First-principles data

AsLi2Na (space group Fm-3m) / DFT (PBEsol) / theoretical density: 2.857 g/cm³ / average distance from each atom to its closest neighbor: 2.764 angstrom / lattice constant a: 6.382 angstrom / average distance from the As site to its 8 nearest neighbors: 2.764 angstrom
Cu2TaZr (space group P-6m2) / r2SCAN meta-GGA / theoretical density: 10.26 g/cm³ / average distance from each atom to its closest neighbor: 2.780 angstrom / lattice constant a: 2.824 angstrom / lattice constant c: 9.359 angstrom / average distance from the Zr site to its 12 nearest neighbors: 2.882 angstrom